Calculations on interstitial N complexed with a vacancy on the Al sublattice (N_i–V_Al) in orthorhombic Al3Ni (Pnma) (V_Al on the 4c site) with PBEsol + defect scattering theory (remark: not checked against measurements; a host atom left its site as it relaxed) yield an orientationally averaged specific residual resistivity (dilute limit) of 45.0 μΩ cm per at.%.

Calculations on interstitial C complexed with a vacancy on the Si sublattice (C_i–V_Si) in orthorhombic titanium disilicide (Cmcm) (vacancy on the 4c Si site whose nearest neighbor is Si at 2.51 Å, in a hole beside the vacant site) with LAK + defect scattering theory (remark: not checked against measurements) yield an orientationally averaged specific residual resistivity (dilute limit) of 65.9 μΩ cm per at.%.

Calculations on interstitial O complexed with a vacancy on the Al sublattice (O_i–V_Al) in orthorhombic Al6Re (Cmcm) (V_Al on the 8e site) with LAK + defect scattering theory (remark: not checked against measurements; only the initial slope, as a whole at.% may add far less; probably only metastable against splitting into two defects) yield an orientationally averaged specific residual resistivity (dilute limit) of 62.7 μΩ cm per at.%.

With PBEsol + defect scattering theory, we obtain for a single additional Al atom in orthorhombic Al3Ni5 (Cmmm) (on the Ni sublattice, displacing the host Ni, axes chosen with a < b) (remark: not checked against measurements; less reliable, as a host atom has left its site; may depend on the cell's size) an orientationally averaged specific residual resistivity (dilute limit) of 46.5 μΩ cm per at.%.

Calculations on interstitial C complexed with a vacancy on the Al sublattice (C_i–V_Al) in trigonal Al3Cu2 (P-3m1) (V_Al on the 1a site) with LAK + defect scattering theory (remark: not checked against measurements; only metastable, as the same atoms are lower as a pair) yield an orientationally averaged specific residual resistivity (dilute limit) of 40.1 μΩ cm per at.%.

Calculations on a single additional Hf atom in orthorhombic hafnium monosilicide (Pnma) (on a Si site, having kicked out the Si atom) with PBEsol + defect scattering theory (remark: not checked against measurements; only the initial slope, as a whole at.% may add far less; less reliable, as a host atom has left its site; spin-orbit coupling would change it) yield an orientationally averaged specific residual resistivity (dilute limit) of 123 μΩ cm per at.%.

With PBEsol + defect scattering theory, we obtain for interstitial O complexed with a vacancy on the Al sublattice (O_i–V_Al) in trigonal Al3Pd2 (P-3m1) (Al vacancy on the 2d site) (remark: not checked against measurements; only metastable, as the same atoms are lower as a pair) an orientationally averaged specific residual resistivity (dilute limit) of 26.1 μΩ cm per at.%.

Calculations on interstitial C complexed with a vacancy on the Ti sublattice (C_i–V_Ti) in tetragonal titanium trialuminide (I4/mmm) (tetragonal D0_22-ordered, space group I4/mmm (No. 139)) with PBEsol + defect scattering theory (remark: not checked against measurements; probably only metastable against splitting into two defects) yield an orientationally averaged specific residual resistivity (dilute limit) of 35.3 μΩ cm per at.%.

Calculations on N at a vacancy of Ni near Ni on Al's site in Ni2Al3 (P-3m1) (replacing one 2d Al atom) with RPBE + defect scattering theory (remark: not checked against measurements; another form has nearly the same energy) yield an orientationally averaged specific residual resistivity (dilute limit) of 38.4 μΩ cm per at.%.

With r2SCAN + defect scattering theory, we obtain for H at a vacancy of Cu near Cu on Al's site in monoclinic AlCu (C2/m) (replacing one 4i Al atom whose nearest neighbor is Cu at 2.43 Å, cell with β = 125°) (remark: not checked against measurements) an orientationally averaged specific residual resistivity (dilute limit) of 8.04 μΩ cm per at.%, an a-axis residual resistivity per atomic percent in the dilute limit of 9.50 μΩ cm per at.%, a b-axis residual resistivity per atomic percent in the dilute limit of 7.09 μΩ cm per at.% and a c-axis residual resistivity per atomic percent in the dilute limit of 6.22 μΩ cm per at.%.

With LAK + defect scattering theory, we obtain for interstitial O complexed with a vacancy on the Zr sublattice (O_i–V_Zr) in cubic zirconium trialuminide (Pm-3m) (remark: not checked against measurements) a specific residual resistivity (dilute limit) of 18.3 μΩ cm per at.%.

Calculations on the rearranged configuration of C initially on the Ca site in cubic Al2Ca (Fd-3m) with RPBE + defect scattering theory (remark: not checked against measurements; a host atom left its site as it relaxed) yield a specific residual resistivity (dilute limit) of 29.8 μΩ cm per at.%.

Calculations on a single additional Ni atom in cubic cobalt disilicide (Fm-3m) (on a Co site, having kicked out the Co atom) with PBEsol + defect scattering theory (remark: not checked against measurements; less reliable, as a host atom has left its site) yield a specific residual resistivity (dilute limit) of 7.17 μΩ cm per at.%.

Calculations on Cl at a vacancy of Si near Si on Ni's site in cubic nickel disilicide (Fm-3m) with PBEsol + defect scattering theory (remark: not checked against measurements; the real crystal may never be dilute in its defects) yield a specific residual resistivity (dilute limit) of 34.0 μΩ cm per at.%.

With r2SCAN + defect scattering theory, we obtain for interstitial C complexed with a vacancy on the Os sublattice (C_i–V_Os) in cubic AlOs (Pm-3m) (remark: not checked against measurements; spin-orbit coupling would change it) a specific residual resistivity (dilute limit) of 11.4 μΩ cm per at.%.

With PBEsol + defect scattering theory, we obtain for the rearranged defect that began as O on Li's site in LiAl (Fd-3m) (remark: not checked against measurements; a host atom left its site as it relaxed) a specific residual resistivity (dilute limit) of 78.0 μΩ cm per at.%.

With PBEsol + defect scattering theory, we obtain for interstitial N (N_i) in cubic platinum dialuminide (Fm-3m) (displacing one Pt atom from its lattice site) (remark: not checked against measurements; less reliable, as a host atom has left its site) a specific residual resistivity (dilute limit) of 18.2 μΩ cm per at.%.

With r2SCAN + defect scattering theory, we obtain for interstitial O complexed with a vacancy on the Al sublattice (O_i–V_Al) in cubic Al2Y (Fd-3m) (remark: not checked against measurements) a specific residual resistivity (dilute limit) of 46.5 μΩ cm per at.%.